Crystal & Symmetry & System & Method & ε$_{∞}$ (scissor-corrected to the HSE06 gap) & Static dielectric constant with the band gap corrected to the HSE06 value \\
\hline
InSiTe$_{3}$ & #162 & carriers: electrons & PBEsol, with the gap widened to HSE06's & 11.8 & 19.0 \\